Calculated properties

short-circuited Mo(110)/Hf₀.₅Zr₀.₅O₂(001)/Mo(110) capacitor with a polar Pca2_1 film, 8 cation planes thick, ordered alloy, bcc Mo strained to fit the film, abrupt single-domain model, polarization counted from cubic fluorite, with V in place of all the outermost cations and 1/2 O added for each outermost cation at its top interface by LDA on r²SCAN+rVV10 geometries (remark: not checked against measurements) → energy difference between the two polarisation directions (upward minus downward) -0.81 J/m²
shorted capacitor of polar (Pca21) Hf0.5Zr0.5O2 (001) on Ti-ended TiN(111) and under Ta-ended TaN(111), 8 cation planes thick, ordered alloy, rock-salt TiN and rock-salt TaN strained to fit the film, abrupt single-domain model, polarization counted from cubic fluorite by PBEsol with a finer k-mesh on r²SCAN+rVV10 geometries (remark: not checked against measurements; an electrode reconstructed) → energy difference between the two polarisation directions (upward minus downward) -0.41 J/m²
(001)-oriented ferroelectric BaTiO₃ film (P4mm) sandwiched between short-circuited VN(001) electrodes, 16 cation planes, TiO₂ at the bottom and BaO at the top, NaCl-type VN electrodes coherently strained to the film, abrupt single-domain by PBEsol with a finer k-mesh on r²SCAN+rVV10 geometries (remark: not checked against measurements) → energy difference between the two polarisation directions (upward minus downward) -0.05 J/m²
polar Pca2_1 Hf₀.₅Zr₀.₅O₂(001) slab between the Ti faces of two TiN(111) electrodes shorted together, 8 cation planes thick, ordered alloy, rock-salt TiN strained to fit the film, abrupt single-domain model, polarization counted from cubic fluorite, with 1/2 O removed and 1/2 F added for each outermost cation at its top interface by PBEsol with a finer k-mesh on r²SCAN+rVV10 geometries (remark: not checked against measurements) → energy difference between the two polarisation directions (upward minus downward) -0.10 J/m²
polar Pca2_1 ZrO₂(001) slab between the Ti faces of two TiN(111) electrodes shorted together, 8 cation planes thick, rock-salt TiN strained to fit the film, abrupt single-domain model, polarization counted from cubic fluorite, with 1/2 O removed and 1/2 F added for each outermost cation at its top interface by r²SCAN+rVV10 (remark: not checked against measurements) → energy difference between the two polarisation directions (upward minus downward) -0.26 J/m², V_top for equally stable P↑ and P↓ states (first order) 0.27 V
a shorted capacitor of polar (Pca21) HfO2 (001) between Mo(110) electrodes, 8 cation planes thick, bcc Mo strained to fit the film, abrupt single-domain model, polarization counted from cubic fluorite, with 1/2 H added for each outermost cation at its top interface by PBEsol with a finer k-mesh on r²SCAN+rVV10 geometries (remark: not checked against measurements) → energy difference between the two polarisation directions (upward minus downward) -0.17 J/m²
short-circuited TiN(111)/Al₀.₆₇Sc₀.₃₃N(0001)/TiN(111) capacitor with a wurtzite film and Ti-terminated electrodes, 8 cation planes thick, ordered alloy with zigzag chains of the rarer cation, rock-salt TiN strained to fit the film, single domain, with Y in place of all the outermost cations at its top interface by PBEsol on r²SCAN+rVV10 geometries (remark: not checked against measurements; the electrode is strained by up to 5.6%; an interface reacted) → energy difference between the two polarisation directions (upward minus downward) 0.44 J/m²
wurtzite AlN(0001) capacitor with Ru(0001) electrodes under short-circuit boundary conditions, 8 cation planes thick, hcp Ru strained to fit the film, abrupt single-domain model, with 1/3 N added for each outermost cation at its top interface by PBEsol with a finer k-mesh on r²SCAN+rVV10 geometries (remark: not checked against measurements) → energy difference between the two polarisation directions (upward minus downward) -0.99 J/m²
short-circuited metal-ferroelectric-metal capacitor with (001)-oriented Pca21 Hf₀.₅Zr₀.₅O₂ and RuAl(110) electrodes, 8 cation planes thick, ordered alloy, CsCl-type RuAl strained to fit the film, abrupt single-domain model, polarization counted from cubic fluorite, with 1/2 O added and 1/2 H added for each outermost cation at its top interface by spin-polarized r²SCAN+rVV10 on geometries relaxed without spin (remark: not checked against measurements) → energy difference between the two polarisation directions (upward minus downward) -0.19 J/m²